Simulation summary

Task: estimate the r2SCAN result for orthorhombic CaAu7Zn5 [Imm2].
Answer: interband part of Im ε(ω) at a photon energy of 3 eV 5.7 and interband part of Im ε(ω) at a photon energy of 5 eV 5.2

Q: What does r2SCAN give for orthorhombic NiRhAs [Pnma]?
A: The interband part of Im ε(ω) at a photon energy of 0.5 eV is 35, the interband part of Im ε(ω) at a photon energy of 0.75 eV is 29, the interband part of Im ε(ω) at a photon energy of 1 eV is 35, the interband part of Im ε(ω) at a photon energy of 1.25 eV is 27, the interband part of Im ε(ω) at a photon energy of 1.5 eV is 27 and the interband part of Im ε(ω) at a photon energy of 2 eV is 20.

Q: What does r2SCAN give for orthorhombic Sc3PtGa2AlGe2 [Amm2]?
A: The interband part of Im ε(ω) at a photon energy of 3 eV is 18 and the interband part of Im ε(ω) at a photon energy of 5 eV is 9.5.

Task: estimate the r2SCAN result for monoclinic Pd8CuAl2 [C2/m].
Answer: interband part of Im ε(ω) at a photon energy of 0.5 eV 52, interband part of Im ε(ω) at a photon energy of 0.75 eV 47, interband part of Im ε(ω) at a photon energy of 1 eV 43, interband part of Im ε(ω) at a photon energy of 1.25 eV 32, interband part of Im ε(ω) at a photon energy of 1.5 eV 25 and interband part of Im ε(ω) at a photon energy of 2 eV 17